Relaxed structures from a DFT study of atomic Si adsorbed on Si-terminated NiSi2(111) precovered with 15.6 Si per nm²

They can include metastable forms and reference structures, such as a clean host or a free molecule. Learned potentials proposed many of the starting structures, and made any amorphous part.

A slab (Ni36Si91), relaxed in rev-vdW-DF2 with the first 54 atoms held:
127
Lattice="11.5344 0 0 -5.7672 9.9891 0 0 0 27.5" pbc="T T F"
Si 0 2.22 6
Si 3.845 2.22 6
Si 7.69 2.22 6
Si -1.922 5.55 6
Si 1.922 5.55 6
Si 5.767 5.55 6
Si -3.845 8.879 6
Si 0 8.879 6
Si 3.845 8.879 6
Ni 1.922 1.11 6.785
Ni 5.767 1.11 6.785
Ni 9.612 1.11 6.785
Ni 0 4.44 6.785
Ni 3.845 4.44 6.785
Ni 7.69 4.44 6.785
Ni -1.922 7.769 6.785
Ni 1.922 7.769 6.785
Ni 5.767 7.769 6.785
Si 0 0 7.57
Si 3.845 0 7.57
Si 7.69 0 7.57
Si -1.922 3.33 7.57
Si 1.922 3.33 7.57
Si 5.767 3.33 7.57
Si -3.845 6.659 7.57
Si 0 6.659 7.57
Si 3.845 6.659 7.57
Si 1.922 1.11 9.139
Si 5.767 1.11 9.139
Si 9.612 1.11 9.139
Si 0 4.44 9.139
Si 3.845 4.44 9.139
Si 7.69 4.44 9.139
Si -1.922 7.769 9.139
Si 1.922 7.769 9.139
Si 5.767 7.769 9.139
Ni 0 0 9.924
Ni 3.845 0 9.924
Ni 7.69 0 9.924
Ni -1.922 3.33 9.924
Ni 1.922 3.33 9.924
Ni 5.767 3.33 9.924
Ni -3.845 6.659 9.924
Ni 0 6.659 9.924
Ni 3.845 6.659 9.924
Si 0 2.22 10.709
Si 3.845 2.22 10.709
Si 7.69 2.22 10.709
Si -1.922 5.55 10.709
Si 1.922 5.55 10.709
Si 5.767 5.55 10.709
Si -3.845 8.879 10.709
Si 0 8.879 10.709
Si 3.845 8.879 10.709
Si -1.907 3.321 12.279
Si 1.944 3.324 12.277
Si 5.799 3.323 12.275
Si -3.823 6.635 12.275
Si 0.02 6.648 12.275
Si 3.867 6.647 12.275
Si -5.751 9.973 12.277
Si -1.897 9.975 12.275
Si 1.942 9.978 12.275
Ni 0.014 2.212 13.064
Ni 3.879 2.218 13.056
Ni 7.71 2.206 13.085
Ni -1.901 5.539 13.085
Ni 1.944 5.539 13.072
Ni 5.788 5.538 13.08
Ni -3.826 8.851 13.056
Ni 0.018 8.869 13.073
Ni 3.865 8.867 13.072
Si 1.949 1.095 13.778
Si 5.791 1.097 13.877
Si 9.629 1.095 13.877
Si 0.021 4.433 13.877
Si 3.866 4.434 13.873
Si 7.71 4.428 13.885
Si -1.899 7.756 13.877
Si 1.942 7.758 13.869
Si 5.782 7.754 13.873
Si 0.01 2.214 15.404
Si 3.902 2.223 15.392
Si 7.717 2.204 15.444
Si -1.895 5.535 15.444
Si 5.797 5.533 15.436
Si 1.946 5.554 15.424
Si -3.818 8.829 15.392
Si 0.032 8.861 15.425
Si 3.854 8.857 15.424
Ni 1.979 1.078 16.09
Ni 1.952 7.753 16.242
Ni 5.794 1.1 16.271
Ni 9.651 1.09 16.266
Ni 0.037 4.417 16.265
Ni 3.881 4.422 16.255
Ni 7.726 4.419 16.26
Ni 5.801 7.748 16.255
Ni -1.9 7.752 16.271
Si 1.963 3.308 16.88
Si -5.727 9.966 16.881
Si -1.88 9.965 16.904
Si -1.896 3.315 17.001
Si 5.8 3.324 17.002
Si -3.823 6.634 17.002
Si 0.033 6.647 16.998
Si 3.865 6.649 16.998
Si 1.95 9.968 16.998
Si 1.83 1.164 18.326
Si 5.635 1.218 18.695
Si 9.47 1.223 18.689
Si -0.168 4.51 18.689
Si 3.77 4.525 18.674
Si 7.576 4.507 18.671
Si -2.081 7.833 18.695
Si 1.804 7.84 18.65
Si 5.657 7.795 18.674
Si 11.44 0.072 19.484
Si 1.815 3.379 19.482
Si 3.691 0.091 19.592
Si 7.558 0.065 19.623
Si -0.12 6.744 19.623
Si 3.722 6.733 19.623
Si 5.668 3.422 19.67
Si 9.471 3.413 19.687
Si 7.562 6.703 19.669
Si 1.75 1.213 20.788

A slab (Ni36Si91), relaxed in rev-vdW-DF2 with the first 54 atoms held:
127
Lattice="11.5344 0 0 -5.7672 9.9891 0 0 0 27.5" pbc="T T F"
Si 0 2.22 6
Si 3.845 2.22 6
Si 7.69 2.22 6
Si -1.922 5.55 6
Si 1.922 5.55 6
Si 5.767 5.55 6
Si -3.845 8.879 6
Si 0 8.879 6
Si 3.845 8.879 6
Ni 1.922 1.11 6.785
Ni 5.767 1.11 6.785
Ni 9.612 1.11 6.785
Ni 0 4.44 6.785
Ni 3.845 4.44 6.785
Ni 7.69 4.44 6.785
Ni -1.922 7.769 6.785
Ni 1.922 7.769 6.785
Ni 5.767 7.769 6.785
Si 0 0 7.57
Si 3.845 0 7.57
Si 7.69 0 7.57
Si -1.922 3.33 7.57
Si 1.922 3.33 7.57
Si 5.767 3.33 7.57
Si -3.845 6.659 7.57
Si 0 6.659 7.57
Si 3.845 6.659 7.57
Si 1.922 1.11 9.139
Si 5.767 1.11 9.139
Si 9.612 1.11 9.139
Si 0 4.44 9.139
Si 3.845 4.44 9.139
Si 7.69 4.44 9.139
Si -1.922 7.769 9.139
Si 1.922 7.769 9.139
Si 5.767 7.769 9.139
Ni 0 0 9.924
Ni 3.845 0 9.924
Ni 7.69 0 9.924
Ni -1.922 3.33 9.924
Ni 1.922 3.33 9.924
Ni 5.767 3.33 9.924
Ni -3.845 6.659 9.924
Ni 0 6.659 9.924
Ni 3.845 6.659 9.924
Si 0 2.22 10.709
Si 3.845 2.22 10.709
Si 7.69 2.22 10.709
Si -1.922 5.55 10.709
Si 1.922 5.55 10.709
Si 5.767 5.55 10.709
Si -3.845 8.879 10.709
Si 0 8.879 10.709
Si 3.845 8.879 10.709
Si -1.899 3.318 12.276
Si 1.964 3.306 12.28
Si 5.828 3.323 12.281
Si -3.811 6.64 12.258
Si 0.022 6.646 12.276
Si 3.87 6.654 12.282
Si -1.887 9.94 12.281
Si -5.75 9.97 12.282
Si 1.949 9.974 12.289
Ni 3.93 2.171 13.028
Ni 0.02 2.223 13.054
Ni 7.732 2.207 13.102
Ni -1.901 5.537 13.051
Ni 1.93 5.531 13.054
Ni 5.82 5.566 13.065
Ni -3.832 8.825 13.065
Ni 0.032 8.849 13.102
Ni 3.87 8.865 13.079
Si 1.961 1.083 13.699
Si 3.887 4.419 13.699
Si 5.842 1.067 13.906
Si 9.658 1.087 13.901
Si 0.01 4.434 13.853
Si 7.726 4.434 13.881
Si -1.9 7.741 13.881
Si 1.965 7.74 13.901
Si 5.781 7.761 13.937
Si 3.989 2.136 15.388
Si 0.08 2.2 15.414
Si -1.897 5.535 15.407
Si 1.98 5.489 15.414
Si 5.814 5.56 15.438
Si -3.83 8.833 15.438
Si 7.768 2.203 15.472
Si 0.054 8.819 15.472
Si 3.899 8.848 15.463
Ni 2.039 1.078 15.925
Ni 3.93 4.354 15.925
Ni 0.008 4.435 16.19
Ni 7.747 4.437 16.236
Ni -1.891 7.721 16.236
Ni 5.911 1.027 16.333
Ni 9.733 1.086 16.267
Ni 2.004 7.676 16.267
Ni 5.777 7.763 16.351
Si 2.034 3.265 16.732
Si 3.851 0.006 16.889
Si 5.765 3.321 16.889
Si 0.216 0.086 17.045
Si -1.877 3.322 16.993
Si 3.878 6.429 17.044
Si -3.823 6.647 17.026
Si 0.029 6.623 16.993
Si 2.051 9.915 17.001
Si 9.45 1.203 18.63
Si 1.761 7.863 18.63
Si -0.23 4.572 18.656
Si 7.592 4.563 18.67
Si -2.078 7.793 18.67
Si 5.538 7.902 18.739
Si 5.595 1.209 18.783
Si 1.308 1.022 19.126
Si 1.784 3.409 19.059
Si 3.614 5.016 19.126
Si 3.526 0.091 19.284
Si 5.53 3.561 19.284
Si 7.553 0.079 19.65
Si 9.449 3.41 19.626
Si -0.151 6.76 19.625
Si 7.503 6.768 19.613
Si 3.59 7.242 20.034
Si 5.135 9.919 20.034
Si 3.261 9.215 21.492
